Simulation summary

optB88-vdW//rev-vdW-DF2 predicts that the reaction MoH2Cp2* → MoH2(Cp)* + (Cp)* on Mo(321) precovered with 6.6 CO per nm² (1.67 nm² cell) (remark: the same calculation in rev-vdW-DF2 missed its lab check on clean surfaces' barriers; the barrier may be too high, as the path starts above the reactants' lowest state) has a TS energy vs. gas-phase reactant of -2.97 eV and an ETS(covered) − ETS(clean), both relative to the gas phase of 1.37 eV.